We ran HSE06-D3(BJ)//r²SCAN+rVV10 with a ωB97M-V cluster correction on the etch step (*O)2Si(OH)2 + H3PO4(g) → (*O)Si(OH)2(OPO(OH)2) + *OH (H3PO4 breaking the Si-O back bond) on (0001) face of alpha-quartz SiO$_{2}$ bearing 9.7 geminal silanols per square nanometer (1.44 nm² cell) (remark: r2SCAN+rVV10 missed its lab check on barriers) and found that its activation energy from the adsorbed state is 1.93 eV, its saddle-point energy relative to the separated-reactant asymptote is 0.93 eV and its ΔE‡_rev is 0.82 eV.